DFT results

A Si atom (bonded to 1 H at 1.66 Å, 3 Si at 2.32 to 2.33 Å and 1 Ge at 2.57 Å; bonded to the added H; 8.0 Å into the Si0.75Ge0.25 from the other interface) at interstitial H (charge -1; 8.9 Å into the Si0.75Ge0.25 from the interface) in a stack of SiO2 on Si0.75Ge0.25(001) biaxially strained to the Si lattice constant was studied in DFT-HSE06 (remark: one small model of the interface; the alloy is an ordered stand-in), where its ground-state IAO charge of Si equals 0.10 e.

A Si atom (bonded to 1 O at 1.62 Å and 3 N at 1.75 to 1.77 Å; 3.6 Å from the defect's centre; 1.6 Å into the amorphous Si3N4 from the interface) at an N vacancy with added Cl (charge 0; 1.9 Å into the amorphous SiO2 from the interface) in a stack of SiO2-covered Si3N4 was studied in DFT-HSE06 (remark: one small model of the interface; atoms move off their sites), where its ground-state IAO charge of Si equals 1.55 e.